Relaxed structures from a DFT study of atomic I adsorbed on Si-terminated NbSi2(10-12) precovered with 16.3 F per nm²

They can include metastable forms and reference structures, such as a clean host or a free molecule. Learned potentials proposed many of the starting structures, and made any amorphous part.

A slab (F25INb27Si60), relaxed in rev-vdW-DF2 with the first 45 atoms held:
113
Lattice="14.3393 0 0 -4.658 10.7008 0 0 0 22.5" pbc="T T F"
Si 10.837 1.617 6
Si 6.56 2.243 6.037
Si -0.275 5.184 6
Si 9.787 5.81 6.037
Si 2.952 8.751 6
Si -1.325 9.377 6.037
Si 13.782 0.504 6.487
Si 2.67 4.071 6.487
Si 5.897 7.638 6.487
Nb 8.364 0.541 6.881
Si 4.105 1.081 6.863
Nb 11.592 4.108 6.881
Si 7.332 4.648 6.863
Nb 0.479 7.674 6.881
Si 10.559 8.215 6.863
Nb 0.284 2.986 7.313
Nb 3.511 6.553 7.313
Nb 6.738 10.12 7.313
Nb 1.702 0.082 7.744
Nb 4.929 3.648 7.744
Nb 8.156 7.215 7.744
Si 9.119 3.031 7.763
Si -1.993 6.598 7.763
Si 1.234 10.165 7.763
Si 12.238 1.901 8.138
Si 1.126 5.468 8.138
Si 4.353 9.035 8.138
Si 6.803 2.023 8.588
Si 2.526 2.649 8.626
Si 10.03 5.59 8.588
Si 5.753 6.216 8.626
Si -1.082 9.157 8.588
Si 8.981 9.783 8.626
Si 9.748 0.911 9.076
Si -1.364 4.478 9.076
Si 1.863 8.045 9.076
Nb 4.331 0.947 9.47
Si 0.071 1.487 9.451
Nb 7.558 4.514 9.47
Si 3.298 5.054 9.451
Nb 10.785 8.081 9.47
Si 6.525 8.621 9.451
Nb 10.589 3.393 9.901
Nb -0.523 6.96 9.901
Nb 2.704 10.526 9.901
Nb 11.975 0.496 10.259
Si 5.098 3.396 10.33
Nb 0.882 4.068 10.331
Si 8.342 6.978 10.318
Nb 4.093 7.622 10.364
Si -2.782 10.576 10.419
Si 11.431 5.861 10.679
Si 8.169 2.321 10.803
Si 0.34 9.436 10.819
Si 1.664 6.522 11.049
Si 5.966 6 11.132
Si 9.218 9.614 11.139
Si 2.745 2.386 11.236
Si 12.841 3.105 11.199
Si 4.947 10.095 11.359
Si 5.765 1.344 11.697
Si 8.925 4.903 11.651
Si -2.087 8.497 11.654
Nb 0.233 1.351 12.043
Nb 3.559 4.896 11.951
Nb 6.879 8.43 12.022
Si 10.331 1.803 12.059
Si -0.835 5.511 12.1
Si 2.466 9.267 12.134
Nb 6.598 3.878 12.434
Nb 9.907 7.39 12.354
Nb 3.501 0.237 12.554
Si 12.322 0.012 12.82
Nb 11.134 4.486 12.833
Nb 0.162 7.885 12.943
Nb 7.999 0.841 12.983
Si 1.188 4.363 12.984
Si 2.819 7.144 12.993
F 8.149 7.386 13.4
F 4.491 3.678 13.526
Si 12.217 2.192 13.613
F 0.648 2.884 13.659
F 5.8 7.393 13.726
F 9.908 8.965 14.113
Si -3.925 10.562 14.109
Si 3.903 2.204 14.309
Si 6.311 5.869 14.321
F -2.335 10.144 14.434
Si -2.924 6.774 14.508
Si 8.054 3.492 14.562
F 9.551 4.265 14.57
F -1.459 7.578 14.597
F 6.523 0.376 14.732
Si 1.173 5.947 14.717
Si 0.354 10.381 14.651
F 8.742 1.97 14.782
F 11.932 5.227 14.86
F 0.853 8.808 14.941
Si 4.377 9.894 14.904
F 3.742 8.39 15.027
F 2.68 2.809 15.149
F 5.968 9.656 15.07
F 4.999 5.534 15.177
F 5.103 2.351 15.378
F 7.355 6.308 15.454
F 0.313 0.312 15.581
F 2.431 5.974 15.709
F -0.003 5.655 15.778
F 10.77 7.187 15.903
I 12.097 2.208 16.066
F 7.575 3.697 16.069
F -0.261 10.619 16.11
F 3.979 10.507 16.335

A slab (F25INb27Si60), relaxed in rev-vdW-DF2 with the first 45 atoms held:
113
Lattice="14.3393 0 0 -4.658 10.7008 0 0 0 22.5" pbc="T T F"
Si 10.837 1.617 6
Si 6.56 2.243 6.037
Si -0.275 5.184 6
Si 9.787 5.81 6.037
Si 2.952 8.751 6
Si -1.325 9.377 6.037
Si 13.782 0.504 6.487
Si 2.67 4.071 6.487
Si 5.897 7.638 6.487
Nb 8.364 0.541 6.881
Si 4.105 1.081 6.863
Nb 11.592 4.108 6.881
Si 7.332 4.648 6.863
Nb 0.479 7.674 6.881
Si 10.559 8.215 6.863
Nb 0.284 2.986 7.313
Nb 3.511 6.553 7.313
Nb 6.738 10.12 7.313
Nb 1.702 0.082 7.744
Nb 4.929 3.648 7.744
Nb 8.156 7.215 7.744
Si 9.119 3.031 7.763
Si -1.993 6.598 7.763
Si 1.234 10.165 7.763
Si 12.238 1.901 8.138
Si 1.126 5.468 8.138
Si 4.353 9.035 8.138
Si 6.803 2.023 8.588
Si 2.526 2.649 8.626
Si 10.03 5.59 8.588
Si 5.753 6.216 8.626
Si -1.082 9.157 8.588
Si 8.981 9.783 8.626
Si 9.748 0.911 9.076
Si -1.364 4.478 9.076
Si 1.863 8.045 9.076
Nb 4.331 0.947 9.47
Si 0.071 1.487 9.451
Nb 7.558 4.514 9.47
Si 3.298 5.054 9.451
Nb 10.785 8.081 9.47
Si 6.525 8.621 9.451
Nb 10.589 3.393 9.901
Nb -0.523 6.96 9.901
Nb 2.704 10.526 9.901
Nb 11.98 0.501 10.262
Nb 0.882 4.069 10.331
Si 8.314 6.987 10.343
Si 5.109 3.398 10.352
Nb 4.092 7.616 10.392
Si -2.767 10.564 10.411
Si 11.421 5.88 10.71
Si 8.19 2.306 10.778
Si 0.334 9.427 10.821
Si 1.662 6.544 11.088
Si 9.234 9.605 11.131
Si 2.781 2.4 11.246
Si 12.859 3.095 11.198
Si 5.999 6.027 11.2
Si 4.938 10.164 11.227
Si 8.954 4.932 11.642
Si 5.767 1.333 11.691
Si -2.103 8.463 11.664
Nb 3.564 4.938 11.946
Nb 0.276 1.339 12.041
Nb 6.813 8.545 11.985
Si 10.359 1.831 12.092
Si -0.837 5.497 12.104
Si 2.463 9.209 12.09
Nb 6.69 3.826 12.442
Nb 9.868 7.413 12.374
Nb 3.517 0.232 12.548
Si 12.418 0.057 12.802
Nb 11.136 4.451 12.838
Si 1.204 4.315 12.947
Nb 0.168 7.862 12.948
Nb 8.017 0.812 12.951
Si 2.862 7.139 13.138
F 7.795 7.294 13.54
Si 12.347 2.264 13.598
F 4.562 3.832 13.604
F 0.752 2.814 13.655
F 5.635 8.582 13.876
F 9.815 8.932 14.098
Si -3.917 10.516 14.099
Si 3.997 2.239 14.229
Si 7.113 5.765 14.179
F -2.34 10.058 14.413
Si 11.376 6.805 14.504
Si 4.824 9.927 14.529
Si 8.113 3.235 14.603
F 9.664 3.887 14.565
F -1.461 7.541 14.563
F 3.428 7.698 14.559
Si 0.384 10.356 14.649
F 6.605 0.226 14.712
Si 1.131 5.836 14.701
F 8.691 1.694 14.934
F 11.835 5.251 14.873
F 5.762 6.221 14.895
F 0.789 8.758 14.95
F 6.174 10.671 15.047
F 5.256 2.305 15.25
F 2.811 2.771 15.164
F 8.208 5.89 15.36
F 0.339 0.22 15.588
F 2.398 5.612 15.666
F -0.058 5.668 15.773
F 10.8 7.282 15.911
I 12.569 2.483 16.036
F 4.223 9.541 15.958
F 7.589 3.506 16.088
F -0.207 10.65 16.108

A slab (F25INb27Si60), relaxed in rev-vdW-DF2 with the first 45 atoms held:
113
Lattice="14.3393 0 0 -4.658 10.7008 0 0 0 22.5" pbc="T T F"
Si 10.837 1.617 6
Si 6.56 2.243 6.037
Si -0.275 5.184 6
Si 9.787 5.81 6.037
Si 2.952 8.751 6
Si -1.325 9.377 6.037
Si 13.782 0.504 6.487
Si 2.67 4.071 6.487
Si 5.897 7.638 6.487
Nb 8.364 0.541 6.881
Si 4.105 1.081 6.863
Nb 11.592 4.108 6.881
Si 7.332 4.648 6.863
Nb 0.479 7.674 6.881
Si 10.559 8.215 6.863
Nb 0.284 2.986 7.313
Nb 3.511 6.553 7.313
Nb 6.738 10.12 7.313
Nb 1.702 0.082 7.744
Nb 4.929 3.648 7.744
Nb 8.156 7.215 7.744
Si 9.119 3.031 7.763
Si -1.993 6.598 7.763
Si 1.234 10.165 7.763
Si 12.238 1.901 8.138
Si 1.126 5.468 8.138
Si 4.353 9.035 8.138
Si 6.803 2.023 8.588
Si 2.526 2.649 8.626
Si 10.03 5.59 8.588
Si 5.753 6.216 8.626
Si -1.082 9.157 8.588
Si 8.981 9.783 8.626
Si 9.748 0.911 9.076
Si -1.364 4.478 9.076
Si 1.863 8.045 9.076
Nb 4.331 0.947 9.47
Si 0.071 1.487 9.451
Nb 7.558 4.514 9.47
Si 3.298 5.054 9.451
Nb 10.785 8.081 9.47
Si 6.525 8.621 9.451
Nb 10.589 3.393 9.901
Nb -0.523 6.96 9.901
Nb 2.704 10.526 9.901
Nb 11.99 0.493 10.286
Si 5.113 3.391 10.341
Nb 0.892 4.075 10.341
Si 8.322 6.979 10.334
Nb 4.091 7.617 10.365
Si -2.791 10.583 10.432
Si 11.44 5.861 10.648
Si 8.187 2.304 10.77
Si 0.294 9.449 10.791
Si 1.67 6.519 11.041
Si 12.854 3.129 11.217
Si 6 6.022 11.179
Si 9.255 9.582 11.207
Si 4.956 10.167 11.22
Si 2.772 2.415 11.256
Si 8.95 4.873 11.634
Si -2.13 8.463 11.644
Si 5.737 1.328 11.715
Nb 3.595 4.922 11.932
Si 10.331 1.786 12.048
Nb 6.813 8.525 11.975
Nb 0.246 1.394 12.096
Si -0.831 5.554 12.08
Si 2.383 9.27 12.127
Nb 9.927 7.265 12.347
Nb 6.691 3.825 12.434
Nb 3.463 0.261 12.576
Nb 7.985 0.82 12.946
Nb 11.17 4.575 12.873
Nb 0.067 7.938 12.899
Si 7.847 10.648 12.879
Si 1.185 4.553 13.034
Si 2.77 7.156 12.998
Si 12.225 2.155 13.548
F 4.648 3.826 13.555
F 7.756 7.268 13.555
F 0.62 3.07 13.653
F 5.472 8.432 13.724
Si 3.938 2.292 14.219
Si 7.079 5.763 14.194
F 10.344 7.986 14.315
Si 4.545 9.672 14.423
F -2.474 10.05 14.406
Si 0.805 0.301 14.478
Si 8.142 3.238 14.577
F 9.677 3.937 14.58
Si 11.399 6.606 14.64
F -1.525 7.49 14.594
F 6.542 0.271 14.742
Si 0.315 10.394 14.676
F -2.128 5.073 14.803
Si 1.702 5.986 14.815
F 8.761 1.697 14.866
F 5.701 6.197 14.879
F 0.717 8.772 14.894
F 2.804 3.096 15.013
F 9.401 10.054 15.202
F 5.134 2.307 15.311
F 3.598 8.743 15.347
F 8.132 5.878 15.409
F 5.642 10.213 15.461
F 1.214 1.251 15.7
F 2.981 5.683 15.722
F 0.562 6.253 15.908
I 12.283 2.207 16.01
F 7.591 3.442 16.062
F 10.949 6.599 16.166
F -0.248 10.617 16.154

A slab (F25Nb27Si60), relaxed in rev-vdW-DF2 with the first 45 atoms held:
112
Lattice="14.3393 0 0 -4.658 10.7008 0 0 0 22.5" pbc="T T F"
Si 10.837 1.617 6
Si 6.56 2.243 6.037
Si -0.275 5.184 6
Si 9.787 5.81 6.037
Si 2.952 8.751 6
Si -1.325 9.377 6.037
Si 13.782 0.504 6.487
Si 2.67 4.071 6.487
Si 5.897 7.638 6.487
Nb 8.364 0.541 6.881
Si 4.105 1.081 6.863
Nb 11.592 4.108 6.881
Si 7.332 4.648 6.863
Nb 0.479 7.674 6.881
Si 10.559 8.215 6.863
Nb 0.284 2.986 7.313
Nb 3.511 6.553 7.313
Nb 6.738 10.12 7.313
Nb 1.702 0.082 7.744
Nb 4.929 3.648 7.744
Nb 8.156 7.215 7.744
Si 9.119 3.031 7.763
Si -1.993 6.598 7.763
Si 1.234 10.165 7.763
Si 12.238 1.901 8.138
Si 1.126 5.468 8.138
Si 4.353 9.035 8.138
Si 6.803 2.023 8.588
Si 2.526 2.649 8.626
Si 10.03 5.59 8.588
Si 5.753 6.216 8.626
Si -1.082 9.157 8.588
Si 8.981 9.783 8.626
Si 9.748 0.911 9.076
Si -1.364 4.478 9.076
Si 1.863 8.045 9.076
Nb 4.331 0.947 9.47
Si 0.071 1.487 9.451
Nb 7.558 4.514 9.47
Si 3.298 5.054 9.451
Nb 10.785 8.081 9.47
Si 6.525 8.621 9.451
Nb 10.589 3.393 9.901
Nb -0.523 6.96 9.901
Nb 2.704 10.526 9.901
Nb 11.974 0.496 10.283
Si 5.101 3.398 10.331
Nb 0.878 4.065 10.33
Si 8.348 6.98 10.322
Nb 4.094 7.626 10.367
Si -2.777 10.576 10.414
Si 11.432 5.841 10.695
Si 8.177 2.318 10.795
Si 0.337 9.436 10.824
Si 5.974 6.012 11.138
Si 1.661 6.519 11.052
Si 9.224 9.614 11.136
Si 2.747 2.393 11.239
Si 12.814 3.071 11.22
Si 4.957 10.117 11.366
Si 5.762 1.346 11.697
Si 8.946 4.895 11.659
Si -2.088 8.499 11.662
Nb 0.265 1.345 12.007
Si 10.321 1.867 12.045
Nb 3.566 4.903 11.953
Nb 6.897 8.452 12.025
Si -0.838 5.506 12.11
Si 2.467 9.273 12.135
Nb 6.612 3.878 12.43
Nb 9.923 7.378 12.373
Nb 3.493 0.241 12.56
Si 12.365 0.017 12.907
Nb 11.148 4.446 12.884
Nb 7.995 0.85 12.983
Si 1.187 4.335 12.964
Si 2.825 7.15 12.989
Nb 0.16 7.884 12.952
F 8.162 7.393 13.405
F 4.507 3.684 13.523
Si 12.252 2.213 13.564
F 0.629 2.874 13.662
F 5.821 7.407 13.735
F 9.926 8.976 14.127
Si -3.959 10.589 14.095
Si 3.902 2.214 14.306
Si 6.328 5.877 14.32
F -2.377 10.229 14.508
Si 8.064 3.477 14.567
F 9.559 4.252 14.606
Si -2.938 6.804 14.557
F -1.458 7.591 14.613
F 6.51 0.389 14.723
Si 1.169 5.934 14.692
Si 0.345 10.38 14.659
F 8.769 1.961 14.789
F 11.898 5.255 14.907
F 0.865 8.812 14.939
Si 4.354 9.896 14.903
F 3.755 8.376 15.01
F 2.674 2.83 15.131
F 5.95 9.707 15.081
F 5.011 5.543 15.169
F 5.09 2.356 15.388
F 0.159 0.411 15.508
F 7.374 6.301 15.457
F -0.004 5.6 15.743
F 2.425 5.971 15.685
F 10.787 7.242 15.957
F 7.555 3.674 16.064
F -0.254 10.614 16.123
F 3.921 10.486 16.332
